Compound  System  Theory  Remark  Result
adsorbate-free Ru (0001) facet  surface Ru atom (bonded to H and 9 Ru; level with the adsorbate-free surface's top heavy atom; one of 3 alike) beside reacted W(NtBu)2(NMe2)2 (split into C10H24N3W (on Ru) and C2H6N (on Ru)), coverage = 0.63/nm2  r2SCAN+rVV10  other products may be lower  Ru-H bond distance 2.03 Å; shortest Ru–Ru bond length 2.55 Å; longest Ru–Ru bond 2.75 Å
clean RuAl(110) surface  surface Ru atom (bonded to H, 6 Al and 4 Ru; 0.1 Å above the adsorbate-free surface's top heavy atom) beside intact adsorbed Pt(MeCp)Me3, coverage = 1.00/nm2  r2SCAN+rVV10  partly dissociated, with a bond stretched by over 18%; at best metastable, as a reacted form is lower  Ru-H bond distance 2.07 Å; Ru-Al bond length (min) 2.54 Å; longest Ru–Al bond 2.60 Å; shortest Ru–Ru bond length 2.89 Å; longest Ru–Ru bond 3.10 Å